With DFT (r2SCAN), we obtain for Y on the Mg site in rutile magnesium fluoride a Bader charge of the Y atom (defect charge +1) of 2.41 e. Calculations on Y on Sr's site in cubic SrTiO3 in Pm-3m with DFT (r2SCAN) yield a Bader charge of the Y atom (defect charge +1) of 2.28 e. With DFT (r2SCAN), we obtain for Y on B's site in Al7BN8 in Cm (an ordered alloy) (remark: may be far off, from a poor partition) a Bader charge of the Y atom (defect charge 0) of 2.00 e. Calculations on Y on the B site in cubic boron nitride with DFT (r2SCAN) yield a Bader charge of the Y atom (defect charge 0) of 1.87 e. Calculations on a top Y atom (originally bonded to 3 O and 3 F) carrying 2 hfac (the surface has 2 F fewer) on fluorinated bixbyite Y2O3(111) with 3.1 F/nm² (in-plane supercell area: 1.94 nm2) with r²SCAN+rVV10 (remark: a state may be metastable) yield a Bader charge of the Y atom of 2.25 e, a total Bader charge of the ligands of -1.81 e, an outward displacement of the Y atom of 0.14 Å, a length of the Y atom's shortest bond to the surface of 2.18 Å and a number of the Y atom's remaining bonds to the surface of 5.